Calculated properties

Compound; Symmetry; System; Functional; Remark; Volume [Å³ per atom]
tetragonal LuNi₂Si₂; #139; uniaxial strain ∥ [100]: +1%; HSE03+SOC; -; 14.4
MgSc2C; R-3m; -; vdW-DF3-opt1; -; 18.7
orthorhombic TaMoCo₂; #47; -; MACE-MPA-0 (machine-learned potential); -; 13.6
triclinic PtS₂Cl₆; #2; -; rVV10; -; 25.2
tetragonal ordered Sn₀.₁₂₅Ge₀.₈₇₅; #115; -; MACE-MPA-0 (machine-learned potential); -; 24.7
rhombohedral La₂CoNiO₆; #148; -; DFT-PBEsol; doubtful; 11.0
trigonal Ni₂Ga₂Al; #164; +1% equibiaxial strain in (0001); DFT-HSE06; -; 13.8
cubic ErAu₅; #216; -; DFT-r2SCAN; -; 19.5
AgAuSn; I4mm; -; SevenNet-0 (machine-learned potential); -; 20.6
orthorhombic Zr₂Co₂Cu; #71; -; PET-OMat-S (machine-learned potential); -; 15.4
In2AlPSb2; Cm; at 1 GPa; PET-OMat-S (machine-learned potential); -; 30.0
tetragonal SrGe₃Si; #107; -; PBEsol+D3(BJ); -; 20.4
rhombohedral CsRhTe₂; #166; -; PET-MAD-S 1.6 (machine-learned potential); -; 31.0
Cd6ZnS7; R3m; -; DFT-PBEsol; -; 23.9
monoclinic InAlTe₃; #12; -; PET-MAD-S 1.6+D3(BJ) (machine-learned potential); -; 32.8
orthorhombic ZrNb₂CN₂; #44; -; DFT-PBEsol; -; 11.2